Calculated properties

With r2SCAN meta-GGA, we obtain for an La atom dissolved interstitially in amorphous Ru50Ti50 (seeded in the largest open-volume sites and relaxed, site-averaged) (remark: this method missed its lab check; a learned potential made the glass; single hops understate the barrier to diffusion) an energy barrier of the most facile single hop of 1.22 eV.